DFT results

Within r²SCAN+rVV10, a gain peak (mostly the O-H stretch of OH bonded to Si) in the infrared difference spectrum (after less before, reacting groups only, field normal to the surface, 20 cm-1 line width) of the step O-Ru(C5H5)* + H2O → O-Ru(OH)* + CpH (earlier: RuCp2 binds at O-H and loses Cp as CpH) on α-cristobalite SiO2(101) with 4.9 single silanols per nm² (1.6 nm² cell) (remark: such values missed their lab check in r2SCAN+rVV10; the product may have lower forms) is found to have a harmonic wavenumber of 3804 cm-1.